| Formula | System | Functional | Remark | ²⁹Si Fermi contact term [MHz] | b(²⁹Si) (A∥ = a + 2b) [MHz] |
|---|---|---|---|---|---|
| 4H-carborundum | Ga(Si)-Fᵢ pair, 4H polytype, charge -1, spin 1/2, on the hexagonal site of Si, about C1 symmetry, nucleus: Si with 1 F at 1.79 Å and 4 C at 1.89 to 1.94 Å, 1.89 Å from the atom with the most spin | r2SCAN on HSE06 geometries | this charge is never the stable one; the isotropic part lacks core polarization | 22.2 | 0.97 |
| diamond cubic elemental silicon | Au(Si)-Crᵢ pair, charge -1, spin 2, about Cs symmetry, nucleus: Si with 4 Si at 2.31 to 2.36 Å, 4.8 Å from the atom with the most spin, mean of 2 alike | PBEsol on HSE06 geometries | not a gapped ground state in this method; sensitive to the k-mesh; the isotropic part lacks core polarization | -11.2 | -0.64 |